Computed values

BaNbRhAs2(100) slab (I-4m2), 6.1 Å thin film / r2SCAN meta-GGA / computed band gap 0.00 eV
BaAu2GaSi (P4/nmm) / HSE06 hybrid DFT / computed band gap 0.00 eV
RbLiMoO4 (Cc), sodium on the lithium site (NaLi), 1 of 4 replaced / HSE06 hybrid DFT / lattice constant a 9.947 Å / lattice constant b 5.775 Å / lattice constant c 10.19 Å / mean distance from the doped site to its 4 nearest neighbours 2.210 Å / change in volume per atom 3.130 %
Sc2Pd5PtSi (Cm) / r2SCAN meta-GGA / formation energy -0.88 eV per atom
Mg3Y3PtSi2(10-10) slab (P-62m), 6.2 Å thin film / SCAN+rVV10 / density of states within about 0.2 eV of the Fermi level 0.426 states/eV per atom
HfCoP (Pnma) / HSE06 hybrid DFT / computed gap between filled and empty levels 0.000 eV
Ca6GeO8 (Fm-3m), neutral O vacancy (6-fold site), 30-atom cell / DFT (PBEsol) / computed widest gap near the Fermi level 2.298 eV / computed gap between filled and empty levels 0.171 eV
Pd5AuAs (P4/mmm), neutral palladium vacancy (VPd) (11-fold site), 28 atoms per supercell / DFT (PBEsol) / density of states within about 0.4 eV of the Fermi level 0.550 states/eV per atom